Electrons in Ba3CaSn2O6 in P-3m1 was studied in r2SCAN+SOC, where its highest power factor over relaxation time (300 K) equals 13 ×10¹⁰ W/(m K² s), its highest power factor over relaxation time (600 K) equals 40 ×10¹⁰ W/(m K² s) and its highest power factor over relaxation time (900 K) equals 62 ×10¹⁰ W/(m K² s).